Simulation summary

SiH3N(C(CH3)(NCH(CH3)2))(CH(CH3)2) adsorbed on Ni/Si-terminated NiSi(010) (axes b < a < c) by detailed balance with unit sticking on optB88-vdW//rev-vdW-DF2 (remark: the same calculation in rev-vdW-DF2 missed its lab check on binding energies; a lower, chelated state may have been missed) => base-10 logarithm of the desorption rate constant in s⁻¹ at 200 °C -2.6, base-10 logarithm of the desorption rate constant in s⁻¹ at 300 °C 1.5, base-10 logarithm of the desorption rate constant in s⁻¹ at 400 °C 4.4
Cu(hfac)(cod) adsorbed on Al/Cu-terminated η2-CuAl(001) (axes b < c < a), cod: 1,5-cyclooctadiene, hfac: hexafluoroacetylacetonate by detailed balance with unit sticking on RPBE//rev-vdW-DF2 (remark: the same calculation in rev-vdW-DF2 missed its lab check on binding energies; an adsorbed state has a lower form, perhaps behind a barrier; some starts fell apart, so it may be short-lived) => base-10 logarithm of the desorption rate constant in s⁻¹ at 200 °C 8.0, base-10 logarithm of the desorption rate constant in s⁻¹ at 300 °C 10.1, base-10 logarithm of the desorption rate constant in s⁻¹ at 400 °C 11.4
Ru(acac)2(CO)2 adsorbed on Al-terminated RuAl(100), acac: acetylacetonate by detailed balance with unit sticking on rev-vdW-DF2 (remark: this method missed its lab check on binding energies) => base-10 logarithm of the desorption rate constant in s⁻¹ at 200 °C -27.6, base-10 logarithm of the desorption rate constant in s⁻¹ at 300 °C -19.2, base-10 logarithm of the desorption rate constant in s⁻¹ at 400 °C -13.3